DFT results

Calculations on the Be_Si-Be_Si associate in 4H-SiC (4H polytype, charge -1, spin 1/2, on the hexagonal site of Si and the hexagonal site of Si, about C1 symmetry, nucleus: Be with 3 C at 1.80 to 1.81 Å, part of the defect, 3.86 Å from the atom with the most spin) with DD-PBE0 on HSE06 geometries yield an isotropic hyperfine coupling constant for ⁹Be of 0.20 MHz, a ⁹Be anisotropic hyperfine parameter b (A∥ = a + 2b) of -0.17 MHz, a ⁹Be quadrupole coupling constant of 2.08 MHz and a site spin magnetisation (Voronoi-cell integration) of -0.001 electrons.
With DD-PBE0 on HSE06 geometries, we obtain for the Be_B-Be_B associate in h-BN [P63/mmc, hexagonal] (at the measured lattice, charge -1, spin 1/2, about C2 symmetry, nucleus: Be with 3 N at 1.55 to 1.58 Å, part of the defect, 1.58 Å from the atom with the most spin, mean of 2 alike) an isotropic hyperfine coupling constant for ⁹Be of 3.65 MHz, a ⁹Be anisotropic hyperfine parameter b (A∥ = a + 2b) of -2.11 MHz, a ⁹Be quadrupole coupling constant of 2.36 MHz and a site spin magnetisation (Voronoi-cell integration) of 0.018 electrons.
With r2SCAN on HSE06 geometries, we obtain for the V_As-Be_Ga associate in ZB GaAs (charge -1, spin 1/2, about Cs symmetry, nucleus: Be with 3 As at 2.20 to 2.21 Å, part of the defect, 4.31 Å from the atom with the most spin) (remark: this charge is never the stable one) an isotropic hyperfine coupling constant for ⁹Be of -0.12 MHz, a ⁹Be anisotropic hyperfine parameter b (A∥ = a + 2b) of -0.08 MHz, a ⁹Be quadrupole coupling constant of 1.65 MHz and a site spin magnetisation (Voronoi-cell integration) of 0.002 electrons.
Calculations on the Be_Ga-B_Ga associate in wurtzite GaN [P63mc, hexagonal] (charge 0, spin 1/2, about Cs symmetry, nucleus: Be with 3 N at 1.70 to 1.71 Å, part of the defect, 2.83 Å from the atom with the most spin) with DD-PBE0 on HSE06 geometries yield an isotropic hyperfine coupling constant for ⁹Be of 0.52 MHz, a ⁹Be anisotropic hyperfine parameter b (A∥ = a + 2b) of -0.46 MHz, a ⁹Be quadrupole coupling constant of 2.14 MHz and a site spin magnetisation (Voronoi-cell integration) of 0.006 electrons.
With r2SCAN on HSE06 geometries, we obtain for Be on C's site next to Be on C's site in C [Fd-3m] (charge 0, spin 1, about C3v symmetry, nucleus: Be with 6 C at 1.60 to 2.04 Å and 1 Be at 1.86 Å, part of the defect, 3.12 Å from the atom with the most spin) an isotropic hyperfine coupling constant for ⁹Be of 0.89 MHz, a ⁹Be anisotropic hyperfine parameter b (A∥ = a + 2b) of 0.55 MHz, a ⁹Be quadrupole coupling constant of 2.27 MHz and a site spin magnetisation (Voronoi-cell integration) of 0.044 electrons.